We ran PBEsol on Fe incorporated on the Ni sublattice (next to 4 Ir and 8 Ni) in IrNi₆Cu (No. 123) (1 in 24) and found that its density of electronic states g(E) within roughly 0.4 eV on either side of the Fermi level is 1.453 states/eV per atom, its spin polarization near EF is -19.23 % and its max. atomic spin moment ms is 2.474 μ_B. When Pb incorporated on the Ag sublattice in Sc₂IrAg (No. 123) (1 in 8) is calculated with HSE12s, the density of electronic states g(E) within roughly 0.4 eV on either side of the Fermi level is 0.437 states/eV per atom.